Calculated properties

Formula, Space group, System, Theory, Remark, Result
bare Ag(111), -, "ordered monolayer of the carboxylic acid C5H10O2 (R-COOH → RCOO* + ½ H2, R = butyl), 3.97 molecules per nm², 2 per cell", rev-vdW-DF2, this kind of calculation missed its lab check; such tilts were far too large, avg. tail tilt vs. surface normal 56 degrees
Si, Fd-3m, "Mg on Si's site at the 90° Shockley partial, Burgers vector 1/6⟨112⟩, line along ⟨110⟩, glide plane (111), core structure: glide set, with the double-period reconstruction, one defect per 15.4 Å of line", HSE06 on r2SCAN geometries, not checked against measurements, "equilibrium charge state q at the dislocation core for EF = E_VBM + Eg/2 0.00 e; ground-state charge of the defect in bulk material away from the dislocation, EF at the middle of the band gap -1 e; (+1/0) transition level above the bulk valence band maximum for the defect at the dislocation core 0.15 eV; (0/-1) transition level above the bulk valence band maximum for the defect at the dislocation core 0.75 eV; (-1/-2) transition level above the bulk valence band maximum for the defect at the dislocation core 0.80 eV; bulk defect level (+1/0) above Ev 0.24 eV"
H penetration TS at IrAl(110) (Al/Ir-terminated), -, "between the most stable absorbed states of H at depths ≤ 2.15 Å and 2.15–4.3 Å, at 2.0 atoms/nm²", rev-vdW-DF2, -, signed vertical distance of H above the clean slab's top atoms -2.36 Å; shortest H–Ir distance 1.65 Å; shortest H–Al distance 1.79 Å; H Bader charge -0.37 e
"cubic SiC (3C, F-43m) with 3.7% of the carbon atoms replaced by antimony (1.8×10²¹ cm⁻³)", -, "periodically repeated neutral dopants, lattice constants fixed at the undoped r2SCAN values, no SOC", LAK on r2SCAN geometries, not checked against measurements, "Fermi energy measured from the bottom of the conduction band for rigid filling of the undoped host bands with as many electrons 0.694 eV; electronic density of states at EF from the undoped band structure, rigidly filled with the same number of conduction electrons 4.4e+21 per eV per cm³"
antiparallel bilayer of GaSe-type AlS on H-MoTe2 in AbA CbbC stacking, -, "stacking listed bottom to top, anions in uppercase, layers strained to a common in-plane lattice constant", rev-vdW-DF2, not checked against measurements; sensitive to the choice of valence shells, energy relative to AbA BaaB stacking 14.14 meV per unit cell; vdW gap d_vdW (atomic plane to atomic plane) 3.405 Å
"first transition state in the aqueous cleavage of the Si-O bond of C8H24O4Si4 (SMILES C[Si]1(C)O[Si](C)(C)O[Si:1](C)(C)[O:2][Si](C)(C)O1, between its mapped atoms) by acid hydrolysis with H3O⁺", -, "3 further explicit waters, etchant at 1 mol/L, associative path; at this point: Si-O forms and H transfer", ωB97M-V/SMD//B3LYP-D4, a structure keeps a stray imaginary mode, "WBI of the Si–O bond to the leaving group 0.45; q_IAO(central Si) 1.65 e; leaving-oxygen IAO charge -0.83 e; WBI(Si–O, forming) 0.20"
gas-phase reaction Al(CH3)3 + SiF(OSiH3)3 → Al(CH3)2F + Si(CH3)(OSiH3)3, -, second reactant: a molecular model of a fluoride; surface modeled: silica, PW6B95-D3(BJ)//ωB97X-D3(BJ), not checked against measurements, "enthalpy of activation at 298 K (singlet pathway, from separated reactants) 34.8 kJ mol⁻¹"
"H-transfer step from adsorbed C2H6 to the Mo(110) surface, C2H6* → C2H5* + H*", -, -, RPBE//rev-vdW-DF2, -, ETS − E(gas-phase reactant) 1.13 eV
Ta, Im-3m, -, PBEsol, not checked against measurements, "SF, summed over both spins 74.2 Å⁻²; vF (Fermi-surface average) 6.97 ×10⁵ m/s; density of states at the Fermi level 1.27 states/(eV atom)"
a-Ga2O3, -, "Ga atom (neighbours O at 1.83, 1.89, 1.91 and 1.96 Å; nearest metal Ga at 3.00 Å; 1.88 Å from the defect) at an O vacancy (charge +1; the missing O was bonded to 3 Ga; nearest metals Ga at 1.6 Å, Ga at 1.9 Å, Ga at 2.3 Å, Ga at 3.0 Å and Ga at 3.7 Å)", LAK on r2SCAN geometries, not checked against measurements; a learned potential made the glass; the isotropic part lacks core polarization; this form is never the stable one in HSE06, ⁶⁹Ga isotropic hyperfine coupling constant 329 MHz; ⁶⁹Ga hyperfine tensor principal component with the smallest absolute value 305 MHz; gallium-69 principal hyperfine parameter A of intermediate magnitude 307 MHz; ⁶⁹Ga hyperfine coupling Azz (largest-magnitude principal value) 374 MHz
"GaN (hexagonal, P63mc) with 2.78% Zn occupancy on the Ga site (1.2×10²¹ cm⁻³)", -, "periodically repeated neutral dopants, lattice constants fixed at the undoped r2SCAN values, no SOC", r²SCAN, the same calculation in HSE06 missed its lab check, optical bandgap increase with EF lowered rigidly in the undoped host bands to give the same hole count 0.284 eV; rigid-band m*_opt of the dopant-free host at matched hole concentration 1.45 m₀; unscreened plasma energy of the undoped host in the rigid-band approximation at the same hole concentration 1.08 eV
"CoSi2(111) (bare, Si-Co-Si termination)", -, "F atom (bonded to Si of the surface) of reacted CF2 (split into CF (on Co and Si) and F (on Si)), coverage = 0.91/nm2", r2SCAN+rVV10, other products may be lower, adsorbate–surface F–Si bond length 1.59 Å; vertical position with respect to the top non-H surface atom prior to adsorption 2.2 Å